MgBe4Se3S2 (space group Cmc21) by r2SCAN+rVV10 → calculated E_gap 3.67 eV
barium germanide Ba5Ge3 (space group I4/mcm), (112) slab by r2SCAN meta-GGA → work function Φ 1.89 eV
Sc2Ga4O9 (space group P-3c1) by r2SCAN meta-GGA → E_form -2.64 eV per atom
Mg2GeSiN4 (space group Pmn21) by HISS → calculated Eg (HISS) 4.91 eV, calculated excess of the smallest direct bandgap over the fundamental bandgap at the HISS level 0.00 eV
Cs3Li2CuTe3 (space group Cmme) by HSE06+D3 → mean atomic volume 31.0 Å³/atom
Ba2Si3O8 (space group P21) by an estimate of Ce³⁺'s light (r2SCAN+U ΔSCF and a learned potential's force constants, scaled to measurement) → predicted energy of the 5d–4f luminescence of Ce³⁺ 3.71 eV
La12OCl34 (space group Pm) by r2SCAN+U ΔSCF, scaled to measurement → estimated position of the lowest-energy 4f–5d absorption of trivalent cerium 3.52 eV
gadolinium iridium oxide Gd2IrO6 (space group P2/c) by r2SCAN meta-GGA (remark: the magnetic order is undecided) → maximum on-site magnetic moment 6.86 μ_B, μ0M 0.00 T, FM stabilisation energy against the most favourable competing order -19 meV per magnetic atom
cesium potassium magnesium fluoride Cs2K2Mg3F10 (space group I4/mmm) by r2SCAN+rVV10 → weighted surface energy γ̄ (Wulff shape) 0.34 J/m², proportion of the equilibrium particle surface occupied by the dominant facet type 62 %, flatness of the equilibrium crystal shape 3.02, elongation of the equilibrium crystal habit 1, degree of sphericity of the equilibrium crystal habit 0.71, formation energy of a 5 nm nanoparticle -3.474 eV per atom
LiAsTeO6(30-32) slab (space group P321) by r2SCAN+rVV10 → semilocal EA 6.01 eV, ionisation potential from a semi-local functional 8.47 eV
BeSn(BO3)2 (space group R-3) by r2SCAN meta-GGA → E_form -2.29 eV per atom
ZrSiO (space group Cmcm) by r2SCAN meta-GGA → bulk modulus B 138 GPa
scandium telluride ScTe3 (space group P-3m1) by r2SCAN+D4 → elastic shear modulus 11 GPa, Young's modulus 29 GPa
calcium rhodium germanide Ca3Rh4Ge13 (space group Pm-3n) by r2SCAN meta-GGA → mean atomic volume 18.4 Å³/atom
Sr16PbBi7PtSc7O48 (space group P-1) by r2SCANh → magnetic moment per atom 0.00 μ_B/atom
Cs2CaLa2Ti4O13 (space group Cmc21) by r2SCAN meta-GGA → magnetic moment per atom 0.00 μ_B/atom